DFT results

## Al2 Ga1 Sb3 (space group Imm2)
GGA-PBEsol results
S-wave velocity of the polycrystalline material: 2.519 km s⁻¹
elastic Debye temperature θ_D: 271.2 K

## Ga1 Ni2 Pt1 (space group I-4m2)
r²SCAN results
average volume per atom: 12.5 Å^3/atom

## Ca2 O8 Sn1 Ti2 (space group C2/m)
Hartree-Fock results
average volume per atom: 13.0 Å^3/atom

## C4 Hf1 Nb2 Ta1 (space group P2/m)
vdW-DF results
D(E) averaged from about 0.2 eV below to about 0.2 eV above E_F: 0.359 states/eV per atom

## Li1 Sb1 Te2 (space group R-3m)
GGA-PBEsol results
bulk modulus B: 35 GPa

## La1 Sc1 Zn2 (space group P4/mmm)
BEEF-vdW results
remark: without LO-TO splitting
highest optical phonon frequency at Γ: 183 cm^-1

## O7 Pb2 Sr1 Zr1 (space group C2)
r²SCAN results
average volume per atom: 14.0 Å^3/atom

## Al3 In1 P3 Sb1 (space group Pmm2), +1.5% equibiaxial strain in (001)
r²SCAN+rVV10 results
average volume per atom: 23.9 Å^3/atom

## Ni3 O8 (space group R-3)
SevenNet-l3i5 (machine-learned potential) results
remark: not the ground state
elastic stiffness coefficient c44: 45.29 GPa
ν (Hill average): 0.305
polycrystalline longitudinal sound velocity: 5.955 km s⁻¹
S-wave velocity of the polycrystalline material: 3.153 km s⁻¹
elastic Debye temperature θ_D: 478.9 K

## MgBe7S5Se3 (space group P3m1)
PET-OMat-S+D3(BJ) (machine-learned potential) results
wavenumber of the lowest-lying optical phonon at the Brillouin zone centre (negative if imaginary): 39.74 cm^-1

## Ca5 Ga1 (space group P4/mmm)
MACE-MPA-0 (machine-learned potential) results
elastic stiffness coefficient c44: 17.73 GPa
ν (Hill average): 0.229
polycrystalline longitudinal sound velocity: 4.271 km s⁻¹
S-wave velocity of the polycrystalline material: 2.531 km s⁻¹
elastic Debye temperature θ_D: 252.6 K

## PdCu4Bi (space group F-43m)
r²SCAN-L results
D(E) averaged from about 0.2 eV below to about 0.2 eV above E_F: 0.408 states/eV per atom

## Fe1 Lu1 O6 Sr2 (space group Fm-3m)
LAK results
remark: not the ground state
average volume per atom: 13.0 Å^3/atom

## Ba2HoSbO6 (space group Fm-3m), -4.5% biaxial strain in the (001) plane
GGA-PBEsol results
remark: not the ground state; doubtful: the cells may be in different spin or electronic states, so their differences needn't come from the stated change
strain energy per atom: 83.38 meV per atom

## Ti2Pt2SnSi (space group P-4m2)
r²SCAN results
remark: doubtful
CBM effective mass: 0.63 m₀

## FePt (iron platinum) (space group Pmma)
AM05+SOC results
net magnetization: 0.00 μB/atom
experimental value: FePt (L1_0, P4/mmm): saturation moment per atom 1.7 μB (approximate value, magnetometry)